Task: estimate the HSE06@PBE result for Bi substituting for S (site 4 of 5) in a sheet of W2MoS5Se (1 in 15).
Answer: net spin magnetic moment per cell 0.999 Bohr magnetons and highest spin moment of any atom 0.180 Bohr magnetons

Task: estimate the DFT-PBE result for a neutral missing Ga atom in trigonal GaAl5As6 (No. 156) (48-site supercell) (remark: doubtful: the moment doesn't fit the electron count, so bands are partly filled on this k-mesh).
Answer: net spin magnetic moment per cell 0.835 Bohr magnetons and highest spin moment of any atom 0.158 Bohr magnetons

Task: estimate the DFT-PBE result for a neutral missing N atom (site 1 of 4) in trigonal InAl3N4 (No. 156) (32-site supercell) (remark: doubtful).
Answer: net spin magnetic moment per cell 0.406 Bohr magnetons and highest spin moment of any atom 0.014 Bohr magnetons

Task: estimate the DFT-PBEsol result for In substituting for Si in 2H-SiC (-0.75% biaxial strain in the (0001) plane, 1/18 doping) (remark: doubtful).
Answer: net spin magnetic moment per cell 0.300 Bohr magnetons and highest spin moment of any atom 0.017 Bohr magnetons

Q: What does r²SCAN+D3(BJ) give for Ta substituting for Cr in orthorhombic CrO3 (No. 40) (12.5% Ta doping)?
A: The net spin magnetic moment per cell is 1.001 Bohr magnetons and the highest spin moment of any atom is 0.614 Bohr magnetons.

Task: estimate the HSE03 result for Nb substituting for W in tetragonal WMoO6 (No. 103) (1-in-4 replacement) (remark: doubtful).
Answer: net spin magnetic moment per cell 0.001 Bohr magnetons and highest spin moment of any atom 0.000 Bohr magnetons

Task: estimate the DFT-PBEsol result for Te substituting for Cl in H4CoO2Cl2 (C2/m) (12.5% Te) (remark: doubtful: the cell isn't fully relaxed).
Answer: net spin magnetic moment per cell 9 Bohr magnetons and highest spin moment of any atom 2.493 Bohr magnetons

Task: estimate the DFT-PBE result for a neutral missing In atom (6-fold site) in triclinic In2GaAlO6 (No. 1) (30-site supercell).
Answer: net spin magnetic moment per cell 0.987 Bohr magnetons and highest spin moment of any atom 0.358 Bohr magnetons